DFT results

## AuCoS2 (R-3m), (10-10) surface, 4.8 Å film
PBEsol+SOC results
surface energy σ: 0.9 J m⁻²

## (100) YPdBC surface (P4/nmm), 11.1 Å thin film
r²SCAN results
density of states N(E) averaged over approximately E_F ± 0.2 eV: 0.212 states/eV per atom

## (100) ScTaCo2Bi2 surface (Pmn21), 4.3 Å thin film
HSE06 results
computed band gap: 0.8 eV

## TiCoAgAl (P4mm)
HSE06 results
computed band gap: 0.0 eV

## Ru7Co (P-6m2)
LDA results
magnetic moment: 0.1 μ_B/atom

## L12 PtNi3 (Pm-3m), (311) surface, 5.4 Å film
HISS results
computed band gap: 0.0 eV

## MnGa2O4 (I-4)
r²SCAN results
a-axis lattice constant: 4.730 Å
cell length c: 8.440 Å

## LaH2I (R-3m)
rVV10 results
m_e*: 2.07 m0

## Ba3In2P4 (C2/c)
r2SCAN+rVV10 results
computed max. energy gap near E_F: 1.478 eV
computed HOMO-LUMO gap: 1.478 eV

## chalcopyrite ZnSiAs2
PBEsol results
Hill shear modulus: 44.20 GPa
Hill-averaged Young's modulus: 110.9 GPa
stiffness matrix element C11: 116.3 GPa
stiffness matrix element C12: 53.48 GPa
stiffness matrix element C13: 56.04 GPa
stiffness matrix element C33: 113.4 GPa

## Ta3NbC2N2 (P3m1), neutral N vacancy (next to 1 Nb and 3 Ta), 32-atom cell
mBEEF results
density of states N(E) averaged over approximately E_F ± 0.4 eV: 0.468 states/eV per atom

## ZnCdO2 (Cm)
CHGNet 0.3.0 (machine-learned potential) results
volume: 15 Å^3/atom

## (10-10) MgZrSb2 surface (P-3m1), 7.1 Å thin film
PBEsol results
surface energy σ: 0.9 J m⁻²

## PtSnMoS6 (P312), 2D form, layer count 3
HSE12s results
computed lowest direct bandgap: 0.334 eV

## (010) HgZn2Te3 surface (Imm2), 6.6 Å thin film
HSE06 results
computed lowest direct bandgap: 2.065 eV

## Cu4Ge2SeSTe4 (Cm)
vdW-DF-cx results
remark: doubtful: it includes the strain energy of another functional's geometry
enthalpy of formation: 0.0 eV/atom

## YHf5In8 (P4/mbm), pair in the far arrangement
HSE06 results
density of states N(E) averaged over approximately E_F ± 0.4 eV: 0.506 states/eV per atom

## Pb3CdS2Se2 (R3m), phosphorus-on-sulfur substitution (P(S)) (next to 3 Cd and 3 Pb), 1-in-8 replacement
HSE06 results
computed max. energy gap near E_F: 0.905 eV
computed HOMO-LUMO gap: 0.000 eV

## TiTaNb (P3m1), tungsten-on-titanium substitution (W(Ti)), 1-in-9 replacement
HSE06 results
density of states N(E) averaged over approximately E_F ± 0.4 eV: 1.059 states/eV per atom

## PtAg3 (R-3m), (11-20) surface, 8.4 Å film
WC results
E_vac − E_F: 4.2 eV

## La3Ir2 (R-3), gadolinium-on-lanthanum substitution (Gd(La)) (14-fold site), 1-in-18 replacement
HSE06 results
density of states N(E) averaged over approximately E_F ± 0.4 eV: 0.610 states/eV per atom
spin polarization near the Fermi level: -3.12 %
total magnetic moment per cell: 6.15 Bohr magnetons
largest on-site spin moment: 7.137 Bohr magnetons

## W2S3Te (Cm)
rVV10 results
enthalpy of formation: -0.6 eV/atom

## Ca2Pd7GaP3 (I-4m2)
r²SCAN results
a-axis lattice constant: 4.085 Å
cell length c: 26.12 Å

## (100) YPdAuAg surface (I-4m2), 8.3 Å thin film
HSE06 results
computed band gap: 0.0 eV